Simulation summary

## Ru2WSi (#123)
PET-OMAD-S (machine-learned potential) results
Hill shear modulus: 137.5 GPa
VRH-averaged elastic modulus E: 355.8 GPa
elastic stiffness c11: 503.1 GPa
elastic stiffness c12: 150.1 GPa
elastic stiffness c13: 214.3 GPa
elastic stiffness c33: 431.9 GPa